| compound | space group | case | theory | remark | energy of substitution [eV] |
|---|---|---|---|---|---|
| C (carbon) | P6/mmm | B_C, 1 in 36 | rev-vdW-DF2 | - | 1.14 |
| HgTeO3 (mercury(II) tellurite) | P-1 | Ga_Hg (5-fold site), 1 in 8 | SevenNet-l3i5+D3(BJ) (machine-learned potential) | - | -3.17 |
| BaPt3 | C2/m | Ca substituting for Ba (20-fold site), 1 in 9 | MACE-MPA-0 (machine-learned potential) | - | -0.13 |
| In3Ga2AsSb4 | C2 | Cd_Ga (site 2 of 2), 1 in 6 | optPBE-vdW | - | 0.50 |
| ZrZn3 | Pm-3m | W substituting for Zr, 1 in 8 | MACE-MPA-0 (machine-learned potential) | - | 1.49 |
| MgZn4Te5 | I-4m2 | Al_Zn (site 1 of 2), 1 in 12 | r2SCAN | - | 1.54 |
| HfZr4TiN6 | P4mm | Se_N (site 6 of 6), 1 in 24 | r2SCAN | doubtful | 4.82 |
| V3Cr4 | R-3 | Ti_Cr (next to 8 Cr), 1 in 16 | HSE06 | doubtful: it relaxed to a cell whose proportions differ from the given one's by over 8% | -0.72 |